Formula, Space group, Case, Functional, Remark, Result
C₆H₆S₆, P2₁/c, at 6 GPa, rVV10, doubtful, hole mass (harmonic mean over directions) 1.856 m_e
Cd₂Zn₂S₃Se, R3m, -, PBEsol, -, hole mass (harmonic mean over directions) 0.287 m_e
LaSc3O6, Imm2, -, r2SCAN, -, hole mass (harmonic mean over directions) 1.129 m_e
Be₂Zn₅S₅Se₂, R3m, -, PBEsol, -, hole mass (harmonic mean over directions) 0.390 m_e
HfPt₂Se₆ (hafnium platinum selenide), C2/m, -, GLLB-SC, -, hole mass (harmonic mean over directions) 0.573 m_e
lead pyrophosphate (Pb₂P₂O₇), C2/m, -, LDA, -, hole mass (harmonic mean over directions) 0.799 m_e
FeNb₂S₆ (iron niobium sulfide), Cm, uniaxial [010] strain of -0.8%, LDA, doubtful, hole mass (harmonic mean over directions) 2.395 m_e
C₇H₉N, Fdd2, -, HSE06+D3(BJ), doubtful, hole mass (harmonic mean over directions) 7.205 m_e
Sc₂S₂Se, R3̄m, -, HLE17, -, hole mass (harmonic mean over directions) 1.176 m_e
MgLaLuO₄ (magnesium lanthanum lutetium oxide), Aem2, -, SCAN, doubtful, hole mass (harmonic mean over directions) 1.849 m_e
CdHgZn₃Se₅ (cadmium mercury zinc selenide), Imm2, -, PBEsol+D3, -, hole mass (harmonic mean over directions) 0.148 m_e
Ba₂MnP₂O₈, C2/m, +0.8% (001) biaxial strain, HISS, -, "hole mass (harmonic mean over directions) 1.726 m_e; largest spin moment on one atom 4.386 μB; energy relative to the unstrained cell 0.983 meV/atom; mean in-plane stress, positive in tension 1.185 GPa"
beta′-MoO3, P21/c, -, SOGGA11, doubtful, hole mass (harmonic mean over directions) 2.702 m_e
CsPbCO₃H, P6̄m2, at 4.5 GPa, PBEsol, -, hole mass (harmonic mean over directions) 0.117 m_e
W3S2Se4, P3m1, -, rev-vdW-DF2, doubtful, hole mass (harmonic mean over directions) 0.928 m_e
ScSeF, C2/m, -, r2SCAN+D3(BJ), -, hole mass (harmonic mean over directions) 0.733 m_e; shear modulus (Hill average) 29.27 GPa; Young's modulus (Hill average) 78.14 GPa; Poisson's ratio (Hill average) 0.335